crystal  case  theory  remark  result
low-density a-InGaZnO₄ (ρ = 4.75 g/cm³)  O atom (bonded to 3 In and 1 Zn; 2.71 Å from the defect) at an O vacancy (charge 0; the missing O was bonded to 3 In; nearest metals In at 1.8 Å, In at 1.9 Å, In at 2.3 Å, Ga at 3.2 Å and Zn at 3.6 Å)  r²SCAN  not checked against measurements; a learned potential made the glass; with the core hole its sign may differ  initial-state contribution to the O 1s binding energy shift from the average over O atoms in the defect-free film 0.66 eV; initial-state oxygen 1s core-electron binding energy minus that of the same atom without the defect 0.09 eV
beta-silicon nitride  vacancy-assisted diffusion of substitutional arsenic on nitrogen sites, path: the lowest for long-range travel along one line, charge +1  HSE06  not checked against measurements  migration energy barrier 4.96 eV; ΔVm (> 0 if the migration barrier rises under compression) 2.4 Å^3; slope of migration energy vs. tensile biaxial strain in the (001) plane -59 meV/%; lower limit over orientations of the slope of hopping barrier versus tensile strain, uniaxial loading along [100] -161 meV/%; upper limit over orientations of the slope of hopping barrier versus tensile strain, uniaxial loading along [100] 77 meV/%